β-AuTi3 was studied in r²SCAN, where its largest atomic moment equals 0.28 μB, its magnetisation equals 0.00 T, its size of the spin polarisation at Fermi level equals 0.00 % and its lead of parallel spins over the best other order equals -4 meV per magnetic atom.
Within r²SCAN, tetragonal SnVRh2 (I4/mmm) (remark: the magnetic order is undecided) is found to have a largest atomic moment of 1.68 μB, a magnetisation of 0.36 T, a size of the spin polarisation at Fermi level of 61 % and a lead of parallel spins over the best other order of 0.0 meV per magnetic atom.
Within r²SCAN, monoclinic Bi3La8Sb3 (C2) is found to have a largest atomic moment of 0.23 μB, a magnetisation of 0.10 T, a size of the spin polarisation at Fermi level of 21 % and a lead of parallel spins over the best other order of 5 meV per magnetic atom.
monoclinic NbGdSrBaO6 (P21) was studied in r2SCAN+rVV10 (remark: the magnetic order is undecided), where its largest atomic moment equals 6.82 μB, its magnetisation equals 0.55 T and its lead of parallel spins over the best other order equals 0.0 meV per magnetic atom.
Within r2SCAN+rVV10, monoclinic WHg7Tl16Te16 (Cm) is found to have a largest atomic moment of 2.05 μB, a magnetisation of 0.00 T and a lead of parallel spins over the best other order of -22 meV per magnetic atom.
Within r²SCAN, full-Heusler VRu2Ge (remark: the magnetic order is undecided) is found to have a largest atomic moment of 1.04 μB, a magnetisation of 0.22 T, a size of the spin polarisation at Fermi level of 98 % and a lead of parallel spins over the best other order of 4 meV per magnetic atom.
Within r²SCAN, cubic Be3Fe (Pm-3m) is found to have a largest atomic moment of 1.85 μB, a magnetisation of 0.59 T, a size of the spin polarisation at Fermi level of 57 % and a lead of parallel spins over the best other order of 184 meV per magnetic atom.
tetragonal CrMg31O32 (P4/mmm) was studied in r2SCAN0 (remark: the magnetic order is undecided), where its largest atomic moment equals 3.20 μB and its magnetisation equals 0.08 T.